- BrIn₁₅MnSe₁₆Te₇ (space group Cm): r2SCAN+rVV10 density 4.92 g cm⁻³, E_hull (compound itself excluded from the hull) 29 meV atom⁻¹, cohesive energy (E_coh) 3.23 eV per atom
- CoTh (space group I4₁/amd): r2SCAN+rVV10 net magnetic moment μ 0.0 μB/atom